First-principles data

[rev-vdW-DF2] the reaction CH2CC(O)O* + O* → CHCC(O)O* + OH* on Ir(100) (remark: this method missed its lab check): activation energy relative to the separately adsorbed reactants = 1.06 eV